{"compound": "hexagonal La3Pd2CuAl3", "space_group": "P-62m, hexagonal", "system": "(10-10) facet, 12.5 Å film", "method": "DFT (r2SCAN)", "average nearest-neighbor distance [Å]": 2.780, "slab thickness between the outermost nuclei [Å]": 11.42, "separation of the closest pair of atoms [Å]": 2.617}
{"compound": "orthorhombic DyMoB4", "space_group": "Pbam, orthorhombic", "system": "(010) facet, 11.6 Å film", "method": "DFT (PBEsol)", "average nearest-neighbor distance [Å]": 1.966, "slab thickness between the outermost nuclei [Å]": 10.01, "separation of the closest pair of atoms [Å]": 1.685}
{"compound": "tetragonal yttrium niobate", "space_group": "I41/a, tetragonal", "system": "(001) facet, 10.9 Å film", "method": "hybrid DFT (HSE06)", "average nearest-neighbor distance [Å]": 1.922, "slab thickness between the outermost nuclei [Å]": 10.06, "separation of the closest pair of atoms [Å]": 1.817}
{"compound": "TaRuRhGe", "system": "film, in (100) orientation,, about 8 Å thick, with Ir for the outermost Rh", "method": "DFT (PBEsol)", "average nearest-neighbor distance [Å]": 2.570, "thickness d from the bottommost to the topmost atom [Å]": 6.412, "distance from a substituted site to the nearest host atom in the film [Å]": 2.578}
{"compound": "Fe3Co3Ni", "space_group": "R3m", "system": "(11-20) surface, 4.9 Å film", "method": "DFT (PBEsol)", "average nearest-neighbor distance [Å]": 2.353, "slab thickness between the outermost nuclei [Å]": 3.821, "separation of the closest pair of atoms [Å]": 2.327}
{"compound": "orthorhombic La3Bi2Te", "space_group": "Immm, orthorhombic", "system": "(100) facet, 9.2 Å film", "method": "DFT (r2SCAN)", "average nearest-neighbor distance [Å]": 3.214, "slab thickness between the outermost nuclei [Å]": 7.307, "separation of the closest pair of atoms [Å]": 3.137}
{"compound": "orthorhombic CuAsSe2", "space_group": "Pna21, orthorhombic", "system": "(100) facet, 7.6 Å film", "method": "DFT (r2SCAN)", "average nearest-neighbor distance [Å]": 2.327, "slab thickness between the outermost nuclei [Å]": 5.672, "separation of the closest pair of atoms [Å]": 2.279}
{"compound": "Co3Ga", "space_group": "I4/mmm", "system": "(100) surface, 5.4 Å film", "method": "DFT (r2SCAN)", "average nearest-neighbor distance [Å]": 2.476, "slab thickness between the outermost nuclei [Å]": 3.957, "separation of the closest pair of atoms [Å]": 2.461}